First-principles data

hexagonal GaN, nearest-neighbor Mn_Ga–In_Ga pair, charge 0, spin 2, about Cs symmetry, nucleus: Ga with 4 N at 1.92 to 1.96 Å, 3.22 Å from the atom with the most spin, mean of 2 alike
functional: PBEsol on HSE06 geometries
remark: the isotropic part lacks core polarization
isotropic hf interaction constant a of ⁶⁹Ga: 19.3 MHz
dipolar hyperfine coupling T(⁶⁹Ga) (A∥ = A_iso + 2T): 1.15 MHz

InGaZnO4 (space group P2/m), nearest-neighbor Mg_Zn–Li_Zn pair, Ga and Zn ordered in rows, charge 0, spin 1/2, about C1 symmetry, nucleus: Ga with 4 O at 1.84 to 1.88 Å, 2.65 Å from the atom with the most spin
functional: hybrid DFT (HSE06)
remark: the isotropic part lacks core polarization
isotropic hf interaction constant a of ⁶⁹Ga: -32.3 MHz
dipolar hyperfine coupling T(⁶⁹Ga) (A∥ = A_iso + 2T): -0.32 MHz

zinc-blende GaP (space group F-43m), nearest-neighbor Te_P–Si_Ga pair, charge +1, spin 1/2, about C3v symmetry, nucleus: Ga with 4 P at 2.35 to 2.39 Å, 3.93 Å from the atom with the most spin, mean of 6 alike
functional: PBEsol on HSE06 geometries
remark: this charge is never the stable one; the isotropic part lacks core polarization
isotropic hf interaction constant a of ⁶⁹Ga: 50.9 MHz
dipolar hyperfine coupling T(⁶⁹Ga) (A∥ = A_iso + 2T): 3.90 MHz

β-Ga2O3 (space group C2/m), nearest-neighbor S_O–Li_Ga pair, charge +1, spin 1/2, on the Ga site with 4 O at a mean 1.84 Å and the O site with 3 Ga at a mean 1.91 Å, about C1 symmetry, nucleus: Ga with 4 O at 1.81 to 1.94 Å, 2.94 Å from the atom with the most spin
functional: r²SCAN on HSE06 geometries
remark: this charge is never the stable one; the isotropic part lacks core polarization; in a test radical the isotropic part was over 25% off the all-electron value
isotropic hf interaction constant a of ⁶⁹Ga: 22.1 MHz
dipolar hyperfine coupling T(⁶⁹Ga) (A∥ = A_iso + 2T): 2.88 MHz

cubic GaAs, point defect W_Ga, charge 0, spin 1/2, about D2d symmetry, nucleus: Ga with 4 As at 2.45 to 2.47 Å, 4.02 Å from the atom with the most spin, mean of 4 alike
functional: hybrid DFT (HSE06)
remark: the ground state is unsure; the isotropic part lacks core polarization
isotropic hf interaction constant a of ⁶⁹Ga: 132 MHz
dipolar hyperfine coupling T(⁶⁹Ga) (A∥ = A_iso + 2T): 6.25 MHz

monoclinic ZrO2 (space group P21/c), Ga on Zr's site next to interstitial F, charge -1, spin 1/2, about C1 symmetry, nucleus: Ga with 4 O at 1.90 to 1.97 Å, part of the defect, 3.56 Å from the atom with the most spin
functional: PBEsol on HSE06 geometries
remark: this charge is never the stable one; the isotropic part lacks core polarization
isotropic hf interaction constant a of ⁶⁹Ga: -1.03 MHz
dipolar hyperfine coupling T(⁶⁹Ga) (A∥ = A_iso + 2T): 0.26 MHz